- GeS/BiOI vdW heterojunction: r²SCAN+rVV10 with HSE06 band edges (remark: this method failed a lab check: barrier for holes) hole barrier from the lower sheet into the upper -1.31 eV
- BN/SnS2 vdW heterojunction: r²SCAN+rVV10 with HSE06 band edges (remark: this method failed a lab check: barrier for holes) hole barrier from the lower sheet into the upper -0.672 eV